molybdenum disilicide (110) on top of zinc selenide (110) was studied in r2SCAN+rVV10, where its shortest distance across equals 2.49 Å and its interface dipole equals -0.62 eV. Within r2SCAN+rVV10, LaRh(010) on top of palladium(110) is found to have a work of separation of 3.64 J/m², a shortest distance across of 2.73 Å and a contact potential of -1.99 eV. Within r2SCAN meta-GGA, Rh3Te2 on 4H-SiC(000-1) is found to have an interface energy of 0.70 J/m². the cubic gallium nitride (110)/ditellurium pentoxide (001) heterointerface was studied in r2SCAN+rVV10 with HSE06 band edges, where its valence offset (film less substrate) equals 1.17 eV and its conduction offset (film less substrate) equals 0.84 eV. Within r2SCAN+rVV10 with HSE06 band edges, palladium(111) on top of barium tungstate (001) (scheelite structure) is found to have an electron barrier of 2.72 eV. Within r2SCAN+rVV10, KNdTe₂(101̄4) on top of aluminum arsenide (110) is found to have a work of separation of 0.33 J/m², a shortest distance across of 2.63 Å and an interface dipole of -0.69 eV. Within a dielectric-dependent hybrid + spin-orbit coupling, the junction between β-Ga1.75In0.25O3 and β-Ga1.75Al0.25O3, pseudomorphic on β-Ga1.75Al0.25O3(001) is found to have an electron barrier from the first layer into the second of 0.395 eV, a calculated first layer's gap of 4.898 eV and a calculated second layer's gap of 5.297 eV. Within r2SCAN+rVV10, Pt₃Ge(112) on top of manganese arsenide (101̄0) is found to have a work of separation of 2.42 J/m², a shortest distance across of 2.40 Å and a contact potential of 0.26 eV. Ir(111) on SrF2(110) (fluorite structure) was studied in r2SCAN+rVV10 (remark: this method failed a lab check: a work of adhesion's change between two substrates), where its work of separation equals 0.53 J/m², its work of adhesion (at most twice the metal's surface energy) equals 0.53 J/m² and its contact angle equals 145 degrees. Within HSE06 hybrid DFT, C_Si at the NiSi(212)/Si(001) interface (1.69·10¹⁴ at./cm²) (remark: another sort of site lies lower; the contact is strongly strained; an idealized interface; the same calculation in r2SCAN failed its lab check) is found to have a segregation energy (from the interior of Si) of -0.34 eV, a segregation energy (from the interior of NiSi) of -2.65 eV and a partition energy (inside NiSi less inside Si) of 2.31 eV. Within r2SCAN+rVV10, titanium(101̄1) on top of ZrRh₃(100) is found to have a work of separation of 6.23 J/m², a shortest distance across of 2.38 Å and a contact potential of -0.69 eV. the interface between TlSi and amorphous alumina was studied in r2SCAN meta-GGA (remark: a learned potential made the glass), where its work function of the parted electrode equals 3.720 eV and its unrelaxed work of separation equals 0.702 J/m².